{"compound": "Ta₄C₃O", "space_group": "Pm3̄m", "method": "DFT (PBEsol)", "B_0 [GPa]": 333}
{"compound": "GaCoSr", "space_group": "P4/nmm", "method": "MACE-MPA-0 (machine-learned potential)", "B_0 [GPa]": 20}
{"compound": "AgScS₂", "space_group": "P3m1", "method": "DFT (PBEsol)", "B_0 [GPa]": 80}
{"compound": "GeInSbSe", "space_group": "P3m1", "method": "BEEF-vdW", "B_0 [GPa]": 16}
{"compound": "CuAuPd", "space_group": "I4mm", "method": "SevenNet-l3i5 (machine-learned potential)", "B_0 [GPa]": 147}
{"compound": "CdIn2GeSb3As", "space_group": "Cm", "method": "DFT (PBEsol)", "B_0 [GPa]": 48}
{"compound": "BaRbSb", "space_group": "P6₃/mmc", "method": "r2SCAN meta-GGA", "B_0 [GPa]": 21}
{"compound": "Ga₂Zn₄ZrSc", "space_group": "P6̄m2", "method": "MACE-MPA-0 (machine-learned potential)", "B_0 [GPa]": 83}